Simulation summary

| Compound | Symmetry | System | Method | Remark | Result |
|---|---|---|---|---|---|
| LiBeN | P21/c | interstitial N, in the growth that favours it most | r2SCAN with HSE06 band edges | - | energy of formation for net charge -3 with the electron chemical potential at the VBM 12.94 eV |
| Tl4SiS4 | Cc, monoclinic | selenium-on-sulfur substitution, Wyckoff position 4a at (0.35, 0.35, 0.63), chemical potentials most favourable to the defect | r2SCAN+rVV10 with HSE06 band edges | further charges may be stable | energy of formation for net charge +2 with the electron chemical potential at the VBM -0.03 eV; energy of formation for net charge 0 with the electron chemical potential at the VBM -0.01 eV |
| 3R-MoTe2 | R3m | I on Te's site, site 3a at 0 0 0.42, in the growth that favours it most | r2SCAN+rVV10 with HSE06 band edges | further charges may be stable | energy of formation for net charge +1 with the electron chemical potential at the VBM 0.92 eV; energy of formation for net charge 0 with the electron chemical potential at the VBM 2.01 eV |
| BaCu2SnS4 | P3_121, trigonal | fluorine-on-sulfur substitution, Wyckoff position 6c at (0.06, 0.56, 0.05), growth conditions giving the defect its lowest formation energy | r2SCAN with HSE06 band edges | - | energy of formation for net charge +1 with the electron chemical potential at the VBM 0.88 eV; energy of formation for net charge 0 with the electron chemical potential at the VBM 2.08 eV; energy of formation for net charge -1 with the electron chemical potential at the VBM 2.64 eV |
| Ba4TiN4 | P-1 | interstitial N, in equilibrium with the phases into which the crystal would decompose | r2SCAN with HSE06 band edges | - | energy of formation for net charge +1 with the electron chemical potential at the VBM 0.17 eV; energy of formation for net charge 0 with the electron chemical potential at the VBM 0.72 eV; energy of formation for net charge -1 with the electron chemical potential at the VBM 1.68 eV; energy of formation for net charge -2 with the electron chemical potential at the VBM 4.23 eV; energy of formation for net charge -3 with the electron chemical potential at the VBM 5.23 eV |
| MgCdO2 | R-3m, rhombohedral | terbium-on-cadmium substitution, in the growth limit that most favours this defect | r2SCAN with HSE06 band edges | - | energy of formation for net charge +1 with the electron chemical potential at the VBM -2.07 eV; energy of formation for net charge 0 with the electron chemical potential at the VBM 0.84 eV |
| double perovskite Ca3WO6 | - | lithium-on-calcium substitution, Wyckoff position 2a at (0, 0, 0), chemical potentials most favourable to the defect | r2SCAN with HSE06 band edges | further charges may be stable | energy of formation for net charge +3 with the electron chemical potential at the VBM -1.69 eV; energy of formation for net charge +2 with the electron chemical potential at the VBM -0.59 eV; energy of formation for net charge +1 with the electron chemical potential at the VBM 0.48 eV; energy of formation for net charge 0 with the electron chemical potential at the VBM 1.46 eV; energy of formation for net charge -1 with the electron chemical potential at the VBM 2.63 eV |
| Ca(SCN)2 | C2/c, monoclinic | calcium self-interstitial, in equilibrium with the host's decomposition products | r2SCAN with HSE06 band edges | further charges may be stable | energy of formation for net charge +2 with the electron chemical potential at the VBM -0.68 eV; energy of formation for net charge +1 with the electron chemical potential at the VBM 2.17 eV; energy of formation for net charge 0 with the electron chemical potential at the VBM 4.24 eV |
| KCa4(BO3)3 | Ama2, orthorhombic | barium-on-potassium substitution, in the growth limit that most favours this defect | r2SCAN with HSE06 band edges | - | energy of formation for net charge +1 with the electron chemical potential at the VBM -3.35 eV; energy of formation for net charge 0 with the electron chemical potential at the VBM 2.22 eV; energy of formation for net charge -1 with the electron chemical potential at the VBM 7.79 eV; energy of formation for net charge -2 with the electron chemical potential at the VBM 14.13 eV; energy of formation for net charge -3 with the electron chemical potential at the VBM 20.57 eV |
| Bi2Si3O9 | P6_3/m, hexagonal | silicon self-interstitial, in the growth limit that most favours this defect | r2SCAN with HSE06 band edges | - | energy of formation for net charge +4 with the electron chemical potential at the VBM -4.48 eV; energy of formation for net charge +3 with the electron chemical potential at the VBM -1.75 eV; energy of formation for net charge +2 with the electron chemical potential at the VBM 0.89 eV; energy of formation for net charge +1 with the electron chemical potential at the VBM 4.19 eV; energy of formation for net charge -1 with the electron chemical potential at the VBM 12.59 eV; energy of formation for net charge -2 with the electron chemical potential at the VBM 17.36 eV |
| CsK2Ho(PO4)2 | P-3m1, trigonal | zirconium-on-holmium substitution, in the growth limit that most favours this defect | r2SCAN with HSE06 band edges | - | energy of formation for net charge +1 with the electron chemical potential at the VBM -3.75 eV; energy of formation for net charge 0 with the electron chemical potential at the VBM 1.35 eV; energy of formation for net charge -1 with the electron chemical potential at the VBM 7.63 eV; energy of formation for net charge -2 with the electron chemical potential at the VBM 14.75 eV |
| PbTi3O7 | P2_1/m, monoclinic | nitrogen-on-oxygen substitution, 2e site at (0.36, 0.25, 0.48), most favorable growth conditions for the defect | r2SCAN with HSE06 band edges | - | energy of formation for net charge +2 with the electron chemical potential at the VBM 2.44 eV; energy of formation for net charge -1 with the electron chemical potential at the VBM 3.67 eV |